First-principles data

DFT (PBE) predicts that Rb3PBr6 in Fm-3m has a theoretical band-gap energy of 2.54 eV. PBE0 gives CsMgBi in P4/nmm, #129 a theoretical band-gap energy of 1.65 eV.